Simulation summary

## rhombohedral HfCo3 [No. 166]
DFT-r2SCAN results
theoretical band gap E_g: 0.00 eV

## trigonal Be2PoTe [No. 156]
DFT-HSE06 results
theoretical band gap E_g: 2.55 eV

## trigonal ThSiH2 [No. 156]
DFT-r2SCAN results
theoretical band gap E_g: 0.00 eV

## trigonal BaGeAs2O6 [No. 164]
DFT-HSE06 results
theoretical band gap E_g: 3.94 eV

## hexagonal LaPdAs [No. 194]
DFT-r2SCAN results
theoretical band gap E_g: 0.00 eV

## monoclinic Zn3SiO5 [No. 4]
DFT-r2SCAN results
theoretical band gap E_g: 2.59 eV

## PbGaSbO6 [P42nm]
DFT-HSE06 results
theoretical band gap E_g: 1.81 eV

## rhombohedral KGeSb [No. 160]
HSEsol results
theoretical band gap E_g: 0.84 eV

## monoclinic Tl3FeS4 [No. 5]
DFT-HSE06 results
theoretical band gap E_g: 1.74 eV

## tetragonal HgGa2SiAs4 [No. 121]
r2SCAN+rVV10 results
theoretical band gap E_g: 0.60 eV

## tetragonal HfOS (hafnium oxysulfide) [No. 129]
r2SCAN+rVV10 results
theoretical band gap E_g: 1.47 eV

## PtGeO4 [Fdd2]
DFT-HSE06 results
theoretical band gap E_g: 2.81 eV